First-principles data

optPBE-vdW gives the (110) AgNiPt2 surface (P4/mmm, #123) (t_film = 5.8 Å) an E_vac − E_F of 5.31 eV.
HSE06 gives a slab model of the (11-20) surface of PdRh (thickness ≈ 10 Å, Au substituted for the outermost Pd) a calculated energy band gap of 0.00 eV.
mBEEF gives the (11-20) KFrI2 surface (R-3m, #166) (t_film = 13.0 Å) a valence band maximum below the vacuum level of 5.61 eV.
PBEsol+DMFT predicts that NbP (niobium phosphide) (P21/m, #11) has a largest persistent d-electron local moment in the paramagnet of 0.095 μ_B, a maximum short-time (τ = 0) d-shell moment of 1.714 μ_B and a quasiparticle mass enhancement of 1.083.